When an iridium interstitial in zinc-blende gallium(III) arsenide (charge +2, spin 1/2, about Cs symmetry, nucleus: As with 1 Ir at 2.44 Å and 3 Ga at 2.48 Å, 2.44 Å from the atom with the most spin) is calculated with HSE06 hybrid DFT, the quadrupole coupling constant e²qQ/h of ⁷⁵As is 17.4 MHz, the EFG asymmetry (V_xx − V_yy)/V_zz is 0.84, the spin-up minus spin-down electron count in the atom's Voronoi cell is 0.133 electrons, the atomic s spin population ρ_s (PAW sphere) is 0.006 electrons and the p-orbital spin population in the atom's PAW sphere is 0.060 electrons.